Calculated properties

## MgZrRu4 [F-43m, cubic], +1% biaxial strain parallel to (001)
OFR2 results
volume: 16 Å³ per atom

## Pb4HgS3Se2 [I4mm, tetragonal]
DFT (PBEsol) results
density of states within about 0.2 eV of the Fermi level: 0.093 states/eV per atom